{"formula": "pristine NiSi(010) in the Pnma setting with b as the smallest lattice parameter", "case": "Zr atom (bonded to 3 N and 5 C, and to Si and Ni of the surface) of intact adsorbed ZrCp(NMe2)3, areal coverage of 0.44 per square nanometer", "xc": "r²SCAN+rVV10", "remark": "the thin slab distorts; the surface is metastable, as it has a lower form; partly dissociated, with a bond stretched by over 18%", "height above the topmost non-hydrogen atom of the adsorbate-free surface [Å]": 2.5}